Computed values

- Mg2Sc2MoWO8 [C2/m], -1.5% uniaxial strain along [010]: PET-OMat-S (machine-learned potential) (remark: not the ground state; doubtful: it relaxed to a cell whose proportions differ from the given one's by over 8%; without LO-TO splitting) maximum zone-center phonon frequency (no LO-TO splitting) 590 cm⁻¹
- MnPd2PtO6 [Cmmm]: DFT-PBEsol net magnetization 0.35 μ_B/atom
- β-bismuth arsenate, -1.5% biaxial strain in the (110) plane: DFT (LDA) strain energy 3.711 meV/atom, average in-plane normal stress (+ tensile, − compressive) -3.187 GPa
- CaCu3B [P-6m2]: MACE-MPA-0 (machine-learned potential) c44 27.16 GPa, polycrystalline Poisson's ratio ν (Hill average) 0.305, polycrystalline longitudinal elastic wave velocity vl 4.547 km/s, transverse elastic wave velocity in the polycrystal 2.407 km/s, θD from elastic constants 327.7 K